compound, space group, case, method, remark, result, observed
Al5 As5 Ga1 P1, "P3m1, #156", -2.25% (0001) biaxial strain, revPBE+D3, -, DOS near EF (about ±0.4 eV) 0.288 states/eV per atom, -
K2W3O9, P-3m1, -, PBE, -, DOS near EF (about ±0.4 eV) 0.166 states/eV per atom, -
Ag1 Co1, "Pmma, #51", -, PBE, -, DOS near EF (about ±0.4 eV) 1.082 states/eV per atom; spin polarization P close to the Fermi level -72.18 %; maximum atom-resolved spin moment 1.797 Bohr magnetons; ΔE relative to the P-6m2 configuration -13.94 meV/atom, -
Al8 Co1 Ni7, "Pmmm, #47", "(001) in-plane biaxial strain of +1%, no out-of-plane cell relaxation", PBE, -, DOS near EF (about ±0.4 eV) 0.475 states/eV per atom; spin polarization P close to the Fermi level -3.16 %; maximum atom-resolved spin moment 0.548 Bohr magnetons; strain energy Es 2.362 meV/atom; mean biaxial stress (tension positive) 3.291 GPa, -
HfTaNb4N6, P3m1, -, PBE, -, DOS near EF (about ±0.4 eV) 0.444 states/eV per atom, -
Cd1 O2 Zn1, "P4mm, #99", -, LDA, doubtful, DOS near EF (about ±0.4 eV) 0.099 states/eV per atom, -
NbW2MoS5Te3, Pm, -3% biaxial strain in the (001) plane, r²SCAN, -, DOS near EF (about ±0.4 eV) 0.349 states/eV per atom, -
C6 Ta5 V1, "C2/m, #12", -, PBEsol, -, DOS near EF (about ±0.4 eV) 0.376 states/eV per atom, -
Hf1 N8 Ti1 Zr6, "P2/m, #10", under uniaxial strain of -1.5% in the [010] direction, PBE, -, DOS near EF (about ±0.4 eV) 0.331 states/eV per atom, -
C2 Nb1 Si1, "P3m1, #156", under uniaxial strain of +1.5% in the [1-100] direction, AM05, -, DOS near EF (about ±0.4 eV) 0.407 states/eV per atom, -
SnSi5Ge5C, Pm, +1% uniaxial strain along [100], GFN1-xTB (tight binding), -, DOS near EF (about ±0.4 eV) 0.150 states/eV per atom; strain energy Es 0.606 meV/atom; tension-positive uniaxial stress 0.917 GPa, -
S8 Sn2 Ta1 W1, "Pmm2, #25", -, r2SCAN+D3(BJ), -, DOS near EF (about ±0.4 eV) 0.295 states/eV per atom, -
manganese diselenide (MnSe2), "Pa-3, #205", alternating spin-up and spin-down (111) planes, LDA, -, DOS near EF (about ±0.4 eV) 0.923 states/eV per atom; maximum atom-resolved spin moment 1.654 Bohr magnetons, "MnSe2 (cubic, Pa-3): ordered moment 5 μB (for Mn, 4.2 K)"
V2MoS6, P42/mnm, at 5 GPa, WC, -, DOS near EF (about ±0.4 eV) 0.689 states/eV per atom, -
Hf2 N6 Nb3 V1, "P3m1, #156", -, PBE, -, DOS near EF (about ±0.4 eV) 0.509 states/eV per atom, -
Ag1 Au2 Pt1, "P2/m, #10", -, revPBE, -, DOS near EF (about ±0.4 eV) 0.379 states/eV per atom, -